* GaEt3 adsorbed on bare θ-TaN(0001), ending in Ta, coverage 1.12 per nm², intact: r2SCAN+rVV10 (remark: the surface is metastable, as it has a lower form; at best metastable, as a reacted form is lower in r2SCAN+rVV10) shortest Ga-Ta bond length between adsorbate and surface 2.72 angstrom, shortest C-Ta bond length between adsorbate and surface 2.35 angstrom, shortest H-Ta bond length between adsorbate and surface 2.00 angstrom, maximum change in Ga–C bond length upon adsorption 0.240 angstrom, maximum change in C–H bond length upon adsorption 0.098 angstrom